{"compound": "rocksalt titanium(III) nitride", "system": "biaxial ε_∥ = -1.2%, (111) plane", "measured": "unstrained TiN (Fm-3m): resistivity = 21.7 μΩ cm (bulk)", "method": "GGA-PBEsol", "electron-phonon resistivity at 300 K [μΩ-cm]": 13}
{"compound": "Ta₄InC₂P", "space_group": "P-6m2", "method": "r²SCAN", "electron-phonon resistivity at 300 K [μΩ-cm]": 24}